Simulation summary

DFT-r2SCAN predicts that Ca2Mn2N3 in C2/m has a CIELAB lightness of 67, a CIE a* of 1, a CIELAB b* of 2 and a chroma C* of 3.
DFT-r2SCAN gives TmCr2Si2 in I4/mmm a CIELAB lightness of 77, a CIE a* of 3, a CIELAB b* of 10 and a chroma C* of 10.
DFT-r2SCAN predicts that Y2Pd5Ge2 in P4/mmm has a CIELAB lightness of 82, a CIE a* of 4, a CIELAB b* of 8 and a chroma C* of 9.
DFT-r2SCAN predicts that HfIrPd2 in P4/mmm has a CIELAB lightness of 79, a CIE a* of 1, a CIELAB b* of -6 and a chroma C* of 6.